IGZO in #10, complex of N on the O site and N on the O site, Ga and Zn ordered in rows, charge -1, spin 1/2, on the O site with 2 Ga and 2 Zn at a mean 2.03 Å and the O site with 2 Ga and 2 Zn at a mean 2.03 Å, about C1 symmetry, nucleus: Ga with 4 O at 1.87 to 2.19 Å and 1 N at 1.91 Å, 1.91 Å from the atom with the most spin by HSE06 -> ⁶⁹Ga quadrupole coupling constant -21.8 MHz, η_EFG 0.85, N↑ − N↓ in the atom's Voronoi cell -0.007 electrons, integrated s spin density inside the atomic PAW sphere -0.007 electrons, N_p↑ − N_p↓ in the atom's PAW sphere -0.009 electrons, d contribution to the site's PAW-sphere spin magnetisation 0.004 electrons
InP(110) (clean surface), N atom (in NH2; bonded to 2 H, and to In of the surface) of the adsorbed product of the step NH3 → NH2* + H* (NH3 dissociates at a bond to H), areal coverage of 0.68 per square nanometer by r2SCAN on r2SCAN+rVV10 geometries (remark: the product may have lower forms) -> ground-state Bader charge of N -1.29 e, Bader charge of N with the core hole (hole charge included) -1.23 e, ΔN_Bader of the adsorbate (core-hole state minus ground state, overestimates charge transfer) 0.39
*(CH₃)₂NNH₂ → *CH₃N(CH₂)NH₂ + *H on Ru(0001) predosed with fluorine to 11.8 atoms nm⁻², cell cross-section 1.02 nm^2 by r2SCAN+rVV10//rev-vdW-DF2 (remark: the same calculation in rev-vdW-DF2 missed its lab check on clean surfaces' barriers; the barrier may be too high, as the path starts above the reactants' lowest state) -> activation barrier relative to the adsorbed reactant 0.68 eV, coverage-induced shift of the transition-state energy from its clean-surface value, both relative to the gas phase -0.09 eV
amorphous oxide of In and Zn in the atomic ratio 1:5, Zn atom (bonded to 4 O at 1.95 to 2.07 Å), pristine, quenched model 5 by r2SCAN with semicore states (remark: such values missed their lab check; a learned potential made the glass) -> electric quadrupole interaction constant C_Q(⁶⁷Zn) 26.7 MHz
single Fe adatom on the Au(111) surface by transition-state theory on PBEsol with r2SCAN+rVV10's prefactor (remark: the same calculation in r2SCAN+rVV10 missed its lab check on barriers; only a scale, as the barrier is under 3 kT) -> surface-diffusion hop rate per path, lowest-barrier direction, 250 °C 2.2e+11 s⁻¹, surface-diffusion hop rate per path, lowest-barrier direction, 400 °C 4e+11 s⁻¹
c-indium oxide, complex of Ga on the In site and Mo on the In site, charge +1, spin 1, on the In site with 6 O at a mean 2.18 Å and the In site with 6 O at a mean 2.19 Å, about C1 symmetry, nucleus: In with 6 O at 2.13 to 2.27 Å, 3.33 Å from the atom with the most spin by r2SCAN on HSE06 geometries (remark: the isotropic part lacks core polarization) -> ¹¹⁵In isotropic hyperfine constant 110 MHz, axial hyperfine parameter b for indium-115 (with A∥ = a + 2b) 1.16 MHz
bare Cu(100), one impact of a neutral 50 eV Ar atom, incident along the normal, on a line that passes 0.95 Å from Cu at the top and 1.75 Å from Cu at the top, slab at 0 K, depths below the host's highest atom, negative above it by r2SCAN molecular dynamics (remark: one trajectory, not a mean) -> kinetic energy of the projectile at t = 22.8 fs 22.94 eV, kinetic energy of the projectile at t = 29.3 fs 17.79 eV, kinetic energy of the projectile at t = 103.9 fs 0.97 eV, kinetic energy of the projectile at t = 185.5 fs 1.23 eV, kinetic energy of the projectile at t = 242.4 fs 1.22 eV, kinetic energy of the projectile at t = 327.8 fs 1.17 eV
monoclinic HfO2 in P21/c, Lu on Hf's site next to Ti on Hf's site, charge -1, atom: Lu with 7 O at 2.14 to 2.33 Å, part of the defect by r2SCAN ΔSCF (remark: such values missed their lab check, which had only other elements) -> Lu 4d core-level shift with respect to Lu_Hf in the -1 charge state 0.16 eV, initial-state contribution to the Lu 4d core-level shift relative to substitutional Lu on the Hf site in charge state -1 0.18 eV, final-state contribution to the Lu 4d core-level shift relative to Lu on the Hf site in charge state -1 -0.02 eV
(0001) surface of β-Si₃N₄ bearing 6.0 NH₂ and 6.0 NH per nm², with 4.0 NH₂ per nm² replaced by F, one impact of a neutral 25 eV Ar atom, incident along the normal, aimed at a point 0.1 Å from the highest Si atom, on a line that passes 0.54 Å from H 0.8 Å above the top and 0.95 Å from N at the top, slab at 0 K, at the moment of the greatest force on the projectile by r2SCAN+rVV10 on r2SCAN geometries (remark: not checked against measurements; one trajectory, not a mean) -> PE vs. resting slab + distant projectile 14.71 eV
gas-phase dissociative electron attachment e⁻ + PdH(hfac) → Pd(hfac) + H⁻, hfac: hexafluoroacetylacetonato by B2GP-PLYP-D3(BJ)//ωB97X-D3(BJ) (remark: not checked against measurements) -> 0 K thermochemical threshold energy 1.60 eV
corundum (alumina), Au on the Al site, defect charge -1, electron spin 1/2, point symmetry ~C1 by PBEsol on HSE06 geometries -> total aluminum spin population 0.00 electrons, total gold spin population 0.51 electrons, total oxygen spin population 0.49 electrons
amorphous InGaZnO_x (In/Ga/Zn molar ratio 3/2/1), O atom (bonded to 2 In and 2 Ga; 2.00 Å from the defect) at an O vacancy with one H 2.4 Å away (charge -1; as H on metal; the missing O was bonded to 1 In, 1 Ga and 2 Zn; the metals nearest to the vacant site are In at 1.7 Å, In at 1.9 Å, Ga at 2.5 Å, In at 2.5 Å and In at 3.4 Å) by HSE06 on r2SCAN geometries (remark: such values missed their lab check; a learned potential made the glass; it may ionize in a larger cell; metals trap two of the electrons, and in HSE06 such forms are almost never as stable as charge +1) -> C_Q(¹⁷O) -4.86 MHz
amorphous InGaZnO_x (In/Ga/Zn molar ratio 4/1/1), O atom (bonded to 3 In at 2.07 to 2.23 Å), pristine, quenched model 6 by LAK on r2SCAN geometries (remark: such values missed their lab check; a learned potential made the glass) -> C_Q(¹⁷O) 3.74 MHz
LaCl₃(101̄0) surface, reaction LaI2* + Cl* + HI(g) → LaI3* + HCl(g) at a top La atom (originally bonded to 8 Cl), 1.96 nm^2 surface supercell by HSE06-D3(BJ)//r2SCAN+rVV10 (remark: not checked against measurements; a state may be metastable) -> energy of reaction for ligand uptake -0.04 eV
gaseous PtMe3(NH2), name: amidotrimethylplatinum by PBE0-D3(BJ)//ωB97X-D3(BJ) (remark: not checked against measurements) -> vertical ionization energy 8.21 eV, AIE 7.48 eV, E(neutral) − E(anion) with both at the neutral equilibrium geometry 0.35 eV, adiabatic EA 1.44 eV
amorphous oxide of In and Ga in the atomic ratio 2:1, Ga atom (bonded to 5 O at 1.87 to 2.12 Å), pristine, quenched model 6 by LAK on r2SCAN geometries (remark: such values missed their lab check; a learned potential made the glass) -> NQCC C_Q for Ga-71 25.1 MHz
α-cristobalite SiO2(101) with 4.9 single silanols per nm², band of the symmetric Si-C stretch of CH3 bonded to Si (mixed with the symmetric Si-O stretch of O bonded to two Si; one mode per cell) at the reacting site before the step O-SiMe3* + GaMe3 → O-GaMe2* + SiMe4 (earlier: SiMe3(NMe2) binds at O-H and loses NMe2 as HNMe2), 1.6 nm² cell by rev-vdW-DF2 (remark: not checked against measurements; less sure, as it couples to atoms that were held) -> IR band intensity per simulation cell (electric field along the surface normal) 4.5 km/mol
1st intermediate of Si-O cleavage by aq. HF₂⁻ (SiH₂(GeH₃)-OH, cluster model for SiGe), 3 further explicit waters, etchant at 1 mol/L, associative path; at this point: adduct by ωB97M-V/SMD//B3LYP-D4 -> Si-O WBO (bond to leaving group) 0.44, IAO atomic charge at the Si centre 0.94 e, intrinsic atomic orbital (IAO) charge of the departing oxygen -0.81 e, Si–F Wiberg index for the newly created bond 0.40
amorphous In-Ga-Zn oxide (In:Ga:Zn = 2:1:1), O atom (bonded to 3 In and 1 Ga; to 2 In and 1 Ga without the defect; 2.16 Å from the defect) at an O vacancy (charge +2; the missing O was bonded to 1 In and 2 Ga; nearest metals Ga at 1.7 Å, Ga at 2.2 Å, In at 2.3 Å, Zn at 3.1 Å and In at 3.3 Å) by r2SCAN (remark: such values missed their lab check; a learned potential made the glass; includes a lasting rearrangement of the glass) -> C_Q(¹⁷O) -1.54 MHz, quadrupolar asymmetry 0.42
rutile SnO2 in P42/mnm, Au on Sn's site, charge 0, spin 1/2, about C2h symmetry, nucleus: Au with 6 O at 2.01 to 2.20 Å, part of the defect and with the most spin by r2SCAN on HSE06 geometries (remark: transition-metal guests' couplings missed their lab check; the orbital term is left out, and may be large) -> isotropic HFCC of gold-197 -71.0 MHz, ¹⁹⁷Au hyperfine anisotropy parameter (A_∥ − a_iso)/2 18.4 MHz
amorphous InGaZnO_x (In/Ga/Zn molar ratio 4/2/3), Zn atom (with a share of the trapped electrons; neighbours O at 1.93, 2.00 and 2.08 Å; nearest metal In at 2.52 Å; 1.8 Å from the defect) at an O vacancy with one H 2.7 Å away (charge -1; as H on metal; the missing O was bonded to 1 In, 1 Ga and 1 Zn; the metals nearest to the vacant site are Zn at 1.8 Å, In at 1.8 Å, In at 2.8 Å, In at 2.9 Å and Ga at 3.1 Å) by LAK ΔSCF on r2SCAN geometries (remark: not checked against measurements; a learned potential made the glass; metals trap two of the electrons, and in HSE06 such forms are almost never as stable as charge +1; without the cell's charged background, about 0.2 eV higher per unit of positive charge) -> XPS chemical shift ΔE_b of the Zn 2p level relative to its mean in the defect-free film -0.18 eV
V_O+H near the SiO₂/4H-SiC polar-face interfaces, 2.6 Å from interface 1 on the amorphous SiO₂ side, Si-face (0001) 4H-SiC/SiO₂ interface by HISS (remark: one site in one model; the passivant doesn't stay bonded at the defect; the same calculation in HSE06 missed its lab check) -> thermodynamic charge-state transition energy (+1/0) measured from the valence band top of 4H-SiC 1.70 eV, thermodynamic charge-state transition energy (0/-1) measured from the valence band top of 4H-SiC 3.02 eV
tantalum nitride (Ta₄N₅) in #87, Sb on the N site, lowest-energy inequivalent site, rich limits bounded by the elemental phases or spontaneous vacancy formation, competing compounds not considered by optB86b-vdW on r2SCAN geometries (remark: not checked against measurements) -> dissolution energy of Sb from bulk Sb (Ta-rich) 5.32 eV, dissolution energy of Sb from bulk Sb (N-rich) 7.36 eV
4-atom tin cluster on an unsupported MoS₂ monolayer with one out of 16 upper-layer S atoms missing, energetically preferred flat adsorption geometry by r2SCAN+rVV10 (remark: the flat form isn't level) -> closest Sn···Sn contact within the cluster 2.92 angstrom, shortest bond length to surface S 2.64 angstrom, overall charge state of the cluster from Bader charge analysis 1.00 e, cluster net spin magnetic moment from Hirshfeld analysis 0.0 μ_B, adhesion energy relative to the free cluster frozen in its supported geometry (positive = bound) 3.70 eV
Hf₀.₅Zr₀.₅O₂ in the polar orthorhombic Pca2_1 phase, ε = -2% (biaxial), (101) film, Hf₁₆Zr₁₆O₆₄ SQS supercell, uniform P reversal, oxygen moving across the cation planes via a Pbcm structure by r2SCAN (remark: not checked against measurements) -> polarization switching barrier 139.7 meV per formula unit, P_s along c (ΔP/2) 66.9 μC cm⁻²
hydroxylated wurtzite ZnO(0001) (5.6 bridging OH/nm²), C atom (in C6H15InN; bonded to 3 H and N; one of 2 alike) of the adsorbed product of the step O-H* + InMe2(dmp) → O-InMe(dmp)* + CH4 (dmp = 3-dimethylaminopropyl), areal coverage of 0.92 per square nanometer by HSE06 ΔSCF on r2SCAN+rVV10 geometries (remark: its lab check passed, but had no case like this; the slab has an unscreened polarization field; the slab's own field lowers the top's lines by roughly 0.2 eV against the substrate's; the product may have lower forms) -> binding energy E_b of the carbon 1s level with respect to the vacuum level of the surface without adsorbates (calibrated to one measured line) 289.44 eV
the reaction HfH(cyclo[CCHCHCHCH])Cl* → HfH(cyclo[CCHCHCHCH])* + Cl* on Hf/N-terminated HfN(100) by harmonic transition-state theory on rev-vdW-DF2 (remark: this method missed its lab check on barriers) -> log10 k_fwd (s⁻¹) at 200 °C 1.5, log10 k_fwd (s⁻¹) at 300 °C 3.5, log10 k_fwd (s⁻¹) at 400 °C 4.9, log10 of the reverse reaction rate per site in s⁻¹ at unit coverages and 300 °C 9.0
the reaction SiHCl3* → SiCl3* + H* on Ni-terminated δ-Ni2Si(100) (axes b < a < c) precovered with 13.4 Si per nm², 1.05 nm² cell by harmonic transition-state theory on RPBE//rev-vdW-DF2 (remark: the surface itself rearranges; the reactant is unbound in this method, so this means little) -> log10 k_fwd (s⁻¹) at 200 °C 6.4, log10 k_fwd (s⁻¹) at 300 °C 7.4, log10 k_fwd (s⁻¹) at 400 °C 8.1
PtAl2 in Fm-3m, Ge on Al's site by PBEsol on r2SCAN geometries (remark: not checked against measurements) -> dissolution energy of Ge with elemental bulk Ge and Al as reference states 0.59 eV
amorphous In-Ga-Zn oxide (In:Ga:Zn = 3:1:1), O atom (bonded to 2 In and 1 Ga; 2.45 Å from the defect) at an O vacancy with one H 2.2 Å away (charge -1; as H on metal; the missing O was bonded to 2 In and 1 Zn; the metals nearest to the vacant site are In at 1.6 Å, Zn at 1.7 Å, In at 2.4 Å, Ga at 3.3 Å and In at 3.5 Å) by HSE06 on r2SCAN geometries (remark: such values missed their lab check; a learned potential made the glass; it may ionize in a larger cell; metals trap two of the electrons, and in HSE06 such forms are almost never as stable as charge +1) -> C_Q(¹⁷O) 5.53 MHz
reaction AlH3(N(CH3)3)* → AlH2(N(CH3)3)* + H* on Al-terminated Al3Ta(110) precovered with 17.9 Ta per nm², cell cross-section 1.4 nm^2 by harmonic transition-state theory on RPBE//rev-vdW-DF2 (remark: no saddle, as the path falls straight to the products; may be too fast, as any rise to the separated fragments isn't counted) -> log10 of the reaction probability per incident gas molecule at 300 °C 0.0
amorphous InGaZnO_x (In/Ga/Zn molar ratio 2/1/3), Zn atom (bonded to 3 O and 1 H; to 4 O without the defect; 1.73 Å from the defect) at an O vacancy holding one H (charge -1; as H on metal; the missing O was bonded to 1 Ga and 3 Zn; nearest metals Ga at 1.8 Å, Zn at 1.9 Å, Zn at 2.5 Å, Zn at 2.9 Å and Zn at 3.3 Å) by LAK on r2SCAN geometries (remark: such values missed their lab check; a learned potential made the glass; it may ionize in a larger cell; metals trap two of the electrons, and in HSE06 such forms are almost never as stable as charge +1; the sign means little, as η is near 1) -> electric quadrupole interaction constant C_Q(⁶⁷Zn) -15.0 MHz